Simulation summary

## rocksalt HfN
MS2 results
D(E) averaged from about 0.4 eV below to about 0.4 eV above E$_{F}$: 0.284 states/eV per atom

## Ge$_{3}$Si$_{2}$C in P3m1, +1% biaxial strain in the (11-20) plane
RPBE results
D(E) averaged from about 0.2 eV below to about 0.2 eV above E$_{F}$: 0.071 states/eV per atom